Task: estimate the r²SCAN result for a clean Σ9(114) boundary in molybdenum.
Answer: grain boundary energy per unit area 2.11 J/m2, GB excess volume 0.292 angstrom and specific resistance γR 0.866 fΩ m²

Task: estimate the r2SCAN (VASP, on a learned potential's structure, cutoff ev: 450, mesh ang: 45) result for a Σ17(410) grain boundary in Cu.
Answer: grain boundary energy per unit area 0.979 J/m2

Task: estimate the r2SCAN (VASP, on a learned potential's structure, mesh ang: 32) result for the Ru (21-30) grain boundary.
Answer: grain boundary energy per unit area 1.922 J/m2